Simulation summary

| Crystal | Symmetry | Theory | Remark | Result |
|---|---|---|---|---|
| ZnCdPt2 | P4/mmm | r2SCAN | not checked against measurements | Pt s contribution to the projected density of states at the Fermi level 14 %; Pt p contribution to the projected density of states at the Fermi level 13 %; Pt-d fraction of the projected DOS at the Fermi energy 44 %; Cd s contribution to the projected density of states at the Fermi level 8 %; Cd p contribution to the projected density of states at the Fermi level 7 %; Cd-d fraction of the projected DOS at the Fermi energy 1 % |
| beta1-trinickel silicide | - | r2SCAN | not checked against measurements | Si p contribution to the projected density of states at the Fermi level 3 %; Ni p contribution to the projected density of states at the Fermi level 1 %; Ni-d fraction of the projected DOS at the Fermi energy 96 % |